{"compound": "RhSbSe4", "system": "P substitutional on Se (P(Se)) (next to 1 Rh and 2 Sb) in a sheet, 1 in 24", "method": "WC", "total spin moment per cell [Bohr magnetons]": 1, "maximum local spin moment [Bohr magnetons]": 0.173}
{"compound": "antifluorite dimagnesium carbide", "system": "(111) surface plane, 15.7 Å film", "method": "HSE12s", "electron affinity (EA) [eV]": 1.83}